Simulation summary

According to r²SCAN + one-dimensional multiphonon theory with HSE06 coupling, Bi on Si's site next to interstitial Si in diamond cubic Si in Fd-3m (net spin 1 μB at charge 0 and 0 μB at charge -1) (remark: it has rearranged away from the named sites; other routes probably dominate; such values missed their lab check badly, and real capture can be far faster) has a σ_n (direct multiphonon, 300 K, q = 0) of 1.5e-15 cm².
According to HISS + one-dimensional multiphonon theory with HSE06 coupling, a W-on-Hf substitution in o-hafnium oxide in Pca21 (total spin moment of 2 μB in the 0 charge state and 3 μB in the -1 charge state) (remark: a lower electronic state was found; such values missed their lab check badly, and real capture can be far faster) has a σ_n (direct multiphonon, 300 K, q = 0) of 4.6e-15 cm².
According to HISS + one-dimensional multiphonon theory with HSE06 coupling, a Bi-on-Zr substitution in monoclinic zirconia in P21/c (total spin moment of 1 μB in the 0 charge state and 0 μB in the -1 charge state) (remark: one charge is never the lowest (negative U); the host also self-traps holes; other routes probably dominate; such values missed their lab check badly, and real capture can be far faster) has a direct multiphonon hole capture cross-section at 300 K, charge state -1 of 1e-20 cm².
According to HISS + one-dimensional multiphonon theory with HSE06 coupling, a Cu-on-Ti substitution in anatase titanium dioxide (total spin moment of 5 μB in the +2 charge state and 4 μB in the +1 charge state) (remark: the same atoms are lower as another defect; a lower electronic state was found; a real capture probably passes through an excited state; the host also self-traps holes; such values missed their lab check badly, and real capture can be far faster) has a direct multiphonon hole capture cross-section at 300 K, charge state +1 of 1.7e-15 cm².
At the DD-r²SCAN + one-dimensional multiphonon theory with HSE06 coupling level, Re on Sn's site in rutile SnO2 in P42/mnm (net spin 1 μB at charge +2 and 2 μB at charge +1) (remark: depends on where the coupling is taken; such values missed their lab check badly, and real capture can be far faster) shows a direct multiphonon hole capture cross-section at 300 K, charge state +1 of 3.9e-22 cm².
According to HISS + one-dimensional multiphonon theory with HSE06 coupling, the H interstitial neighboring a missing N atom in beta-silicon nitride (3-coordinate N site, mean N–Si bond length 1.74 Å, spin-only moments 1 μB (charge -1) and 0 μB (charge -2), charge -2 in a higher-lying local minimum) (remark: one charge is never the lowest (negative U); such values missed their lab check badly, and real capture can be far faster) has a σ_n (direct multiphonon, 300 K, q = -1) of 4.6e-20 cm².
At the HISS + one-dimensional multiphonon theory with HSE06 coupling level, a C-on-La substitution in hexagonal lanthanum oxide (total spin moment of 1 μB in the -4 charge state and 0 μB in the -5 charge state) (remark: the same atoms are lower as another defect; an unsure charge correction; the repulsion is overstated; such values missed their lab check badly, and real capture can be far faster) shows a σ_n (direct multiphonon, 300 K, q = -4) of 4e-19 cm².
According to DD-r²SCAN + one-dimensional multiphonon theory with HSE06 coupling, a vanadium-on-Al substitution in wurtzite aluminum nitride in P63mc (total spin moment of 1 μB in the +1 charge state and 2 μB in the 0 charge state) (remark: other routes probably dominate; depends on where the coupling is taken; such values missed their lab check badly, and real capture can be far faster) has a direct multiphonon hole capture cross-section at 300 K, charge state 0 of 9.8e-23 cm².
At the HISS + one-dimensional multiphonon theory with HSE06 coupling level, a Zr-on-Si substitution neighboring a Ge-on-Si substitution in α-quartz silica in P3221 (total spin moment of 0 μB in the 0 charge state and 1 μB in the -1 charge state) (remark: the same atoms are lower as another defect; the pair isn't bound at some charges; one vibration describes it poorly; from an extrapolated curve; such values missed their lab check badly, and real capture can be far faster) shows a σ_n (direct multiphonon, 300 K, q = 0) of 5.9e-21 cm².
At the HISS + one-dimensional multiphonon theory with HSE06 coupling level, the O interstitial neighboring the H interstitial in 4H-silicon carbide (total magnetic moment 1 μB for q = 0 and 0 μB for q = -1, metastable configuration at q = -1) (remark: one charge is never the lowest (negative U); such values missed their lab check badly, and real capture can be far faster) shows a σ_n (direct multiphonon, 300 K, q = 0) of 5.6e-16 cm².
At the r²SCAN + one-dimensional multiphonon theory with HSE06 coupling level, an As-on-Al substitution in α-alumina (total spin moment of 1 μB in the +1 charge state and 0 μB in the 0 charge state) (remark: one charge is never the lowest (negative U); other routes probably dominate; such values missed their lab check badly, and real capture can be far faster) shows a σ_n (direct multiphonon, 300 K, q = +1) of 4.1e-22 cm².
At the HSE06 + one-dimensional multiphonon theory level, a missing Si atom neighboring a P-on-Si substitution in zinc-blende SiGe in F-43m (ordered compound, not a random alloy, M_tot(q = -1) = 2 μB, M_tot(q = -2) = 1 μB) (remark: the same atoms are lower as another defect; the spin is unsure; from an extrapolated curve; such values missed their lab check badly, and real capture can be far faster) shows a σ_n (direct multiphonon, 300 K, q = -1) of 2.3e-16 cm², a σ_n (direct multiphonon, 150 K, q = -1) of 5.6e-17 cm², a σ_n (direct multiphonon, 450 K, q = -1) of 3.7e-16 cm², a C_n (300 K, direct multiphonon capture, defect charge q = -1 before capture) of 4.7e-09 cm³/s and an E_a of the electron capture cross section around 300 K, defect initially in charge state -1 of 0.04 eV.
According to DD-r²SCAN + one-dimensional multiphonon theory with HSE06 coupling, a Re-on-Ti substitution in tetragonal strontium titanate in I4/mcm (total spin moment of 0 μB in the +3 charge state and 1 μB in the +2 charge state) (remark: the carrier changes its orbital on the way; depends on the cell's size; may include a distortion of the host itself; depends on where the coupling is taken; such values missed their lab check badly, and real capture can be far faster) has a direct multiphonon hole capture cross-section at 300 K, charge state +2 of 1.1e-20 cm².
According to HISS + one-dimensional multiphonon theory with HSE06 coupling, As on O's site in wurtzite ZnO in P63mc (net spin 2 μB at charge +1 and 1 μB at charge 0) (remark: the carrier changes its orbital on the way; from an extrapolated curve; depends on where the coupling is taken; such values missed their lab check badly, and real capture can be far faster) has a direct multiphonon hole capture cross-section at 300 K, charge state 0 of 1.4e-19 cm².
According to DD-r²SCAN + one-dimensional multiphonon theory with HSE06 coupling, a F-on-O substitution in cubic yttrium oxide in Ia-3 (total spin moment of 0 μB in the +1 charge state and 1 μB in the 0 charge state) (remark: from an extrapolated curve; near or past the s-wave limit, so it only shows fast capture; such values missed their lab check badly, and real capture can be far faster) has a σ_n (direct multiphonon, 300 K, q = +1) of 8e-13 cm².
According to DD-r²SCAN + one-dimensional multiphonon theory with HSE06 coupling, a vacancy of O next to a vacancy of O in HfZrO4 in Pc (on the O site with 2 Hf + 1 Zr neighbours at a mean 2.11 Å and the O site with 2 Hf + 2 Zr neighbours at a mean 2.19 Å, net spin 1 μB at charge +3 and 0 μB at charge +2, in a metastable form at charge +3) (remark: one charge is never the lowest (negative U); the pair isn't bound at some charges; from an extrapolated curve; other routes probably dominate; such values missed their lab check badly, and real capture can be far faster) has a σ_n (direct multiphonon, 300 K, q = +3) of 8.9e-19 cm².